Computed values

r2SCAN+D3(BJ) run on rhombohedral TiSnPtS6 in R3, no. 146, -2.4% biaxial strain in the (0001) plane finished: cell length a = 5.977 Å, c-axis lattice parameter = 17.69 Å, crystal density = 5.043 g/cm^3, average nearest-neighbor distance = 2.401 Å, shortest S–neighbor distance in the first coordination shell = 2.383 Å, maximum first-shell bond length around sulfur = 2.556 Å